DFT results

RhRu2O6 in C2/m | r2SCAN | heat of formation -1.06 eV per atom
Au8Bi2S in P21/m, no spin | r2SCAN+rVV10 | heat of formation -0.02 eV per atom
CuPCl in C2/m | r2SCAN+rVV10 | heat of formation -0.42 eV per atom
BaSrHf2N4 in P21/m | r2SCAN | heat of formation -1.59 eV per atom
Li4O3 in R3m | r2SCAN | heat of formation -1.70 eV per atom
CuGaSn2O6 in C2/m, no spin | r2SCAN+rVV10 | heat of formation -1.74 eV per atom
B6Sb in P-3m1 | r2SCAN+rVV10 | heat of formation 0.14 eV per atom
Sc2Zr in P63/mmc | r2SCAN | heat of formation 0.01 eV per atom
CaHf(BO3)2 in R-3 | r2SCAN | heat of formation -3.20 eV per atom
ZrSnGeO6 in P321 | r2SCAN+U+rVV10 | heat of formation -2.57 eV per atom
MnSi2Bi in Cmcm | r2SCAN+rVV10 | heat of formation 0.19 eV per atom
Hf3PtC2 in P-3m1 | r2SCAN | heat of formation -1.00 eV per atom
CuWNO6 in P-1 | r2SCAN+rVV10 | heat of formation -1.27 eV per atom
GeSe2S in Pna21 | HSEsol | heat of formation -0.24 eV per atom
Au2ZrOSe4 in P21/m | r2SCAN+rVV10 | heat of formation -1.02 eV per atom
CrHf2N2 in I4/mmm | r2SCAN | heat of formation -1.47 eV per atom
Li3BaHoO4 in Pnma | r2SCAN | heat of formation -2.69 eV per atom
BiRhRuO6 in P21/c, no spin | r2SCAN+rVV10 | heat of formation -1.11 eV per atom
HfAlC in P3 | PBEsol | heat of formation -0.63 eV per atom
ZnSc2CrO6 in Ibca | r2SCAN+U | heat of formation -2.85 eV per atom
BaGa2MoS6 in P21 | r2SCAN | heat of formation -1.22 eV per atom
La2FeS4 in P2/c | r2SCAN+rVV10 | heat of formation -1.90 eV per atom
AuGe2BO6 in C2 | r2SCAN | heat of formation -1.54 eV per atom
CuPdO2 in I4122 | r2SCAN+U | heat of formation -0.77 eV per atom